Computed values

DFT-PBEsol run on hexagonal PbFrCO3F in P-6m2, neutral V_Fr, 28-atom supercell (remark: doubtful) finished: net magnetic moment of the simulation cell (spin only) = 0.293 μ_B, largest local magnetic moment (spin contribution) = 0.030 μ_B
DFT (LDA) run on MnCa2I6, neutral Mn_Ca in a sheet, 36-atom supercell finished: net magnetic moment of the simulation cell (spin only) = 25 μ_B, largest local magnetic moment (spin contribution) = 4.309 μ_B
DFT-PBEsol run on orthorhombic HfSrO3 in Cmcm, Na_Sr (4-fold site), doped with 25% sodium finished: net magnetic moment of the simulation cell (spin only) = 0.986 μ_B, largest local magnetic moment (spin contribution) = 0.118 μ_B
r²SCAN0 run on In2Ga6AsSb7 in Cm, neutral Ga vacancy (site 5 of 6), 48-atom cell (remark: doubtful) finished: net magnetic moment of the simulation cell (spin only) = 0.000 μ_B, largest local magnetic moment (spin contribution) = 0.266 μ_B